PdPbSn (F-43m) was studied in r2SCAN, where its formation energy equals -0.2 eV/atom.
Fe3GaN (R-3m) was studied in r2SCAN, where its theoretical band gap equals 0.0 eV.
Sb2Se2S (P2_1/m) was studied in r2SCAN, where its formation energy equals -0.3 eV/atom.
Within HSE06, barium sulfite (BaSO3) (P2_1/m) is found to have a volume of 17 Å³/atom.